compound, symmetry, system, theory, remark, result
monoclinic ordered Ge0.75Si0.25C, Pm, "neutral carbon on the germanium site (1-fold site), 32-atom simulation cell", r²SCAN, -, density of states within about 0.4 eV of the Fermi energy 0.209 states/eV per atom
MgZrRhIn, F-43m, -, r²SCAN, -, cell volume per atom 18.0 Å3/atom
rhombohedral Fe4Ni, R-3m, "(10-11)-oriented surface, slab thickness = 6.3 Å", PBEsol+DMFT, -, maximum dynamically screened moment of a d shell in the paramagnetic state 2.638 Bohr magnetons; maximum short-time (τ = 0) d-shell moment 2.812 Bohr magnetons
Ge2TeS2, Cc, "neutral Ge vacancy (4-fold site), 30-atom cell, from the pure elements", vdW-DF-C09, doubtful: it includes the strain energy of another functional's geometry, E_f 1.39 eV
Mn5Ge, -, "slab cut parallel to the (100) plane, thickness: approx. 7 Å", PBEsol, doubtful, a-axis length 3.692 Å; b 9.720 Å; nearest-neighbor distance averaged over all atoms 2.358 Å; geometric thickness (center to center of the outermost atoms) 6.026 Å
Sc5Cu4Al, -, "slab cut parallel to the (101) plane, film thickness ~13 Å, {510}-oriented with respect to the parent cubic axes, Pd in place of the outermost Cu", HSE06, doubtful, E_vac − E_F 3.68 eV
BaSrSnGeN4, I-4, -, r²SCAN, -, CBM effective mass 0.30 m_e
trigonal VMoC, P3m1, "(11-20)-oriented surface, slab thickness = 5.9 Å", BEEF-vdW, doubtful: it includes the strain energy of another functional's geometry, surface formation energy 3.35 J/m2